First-principles data

hydrogen adatom on oxygen-precovered ruthenium (0001) (10.1 × 10¹⁴ O atoms/cm²) (1.59 nm² cell) was studied in rev-vdW-DF2, where its total net Bader charge summed over the adsorbate atoms equals -0.18 e, its ΔΦ$_{ads}$ equals -0.06 eV and its highest-frequency harmonic mode of the adsorbate equals 1231 cm^-1.